r2SCAN gives CaYPd [I4mm, No. 107] a perceptual lightness L* of 80, an a* value of 2, a b* (CIELAB color) of 16 and a C*ab of 16.
r2SCAN+U gives Co3(AsO4)2 (cobalt arsenate) [P21/c, No. 14] a slope of Eg versus pressure of 3.8 meV/GPa, a computed change in band gap per unit volumetric strain of -0.46 eV, a computed direct band gap deformation potential ∂Eg,dir/∂ln V of -0.31 eV, a d(log moment)/d(log volume) of 0.04 and a hydrostatic bulk modulus of 123 GPa.
r2SCAN predicts that V3Ga (vanadium-gallium) [P4/mmm, No. 123] has a minimum vanadium–gallium bond distance d_min of 2.62 Å and a nearest-neighbour V–V distance of 2.62 Å.
r2SCAN gives Sc4ZrCu [P4/mmm, No. 123] a width of the hyperbolic frequency range of 0.00 eV and an interband ε2 averaged over 800–2500 nm of 41.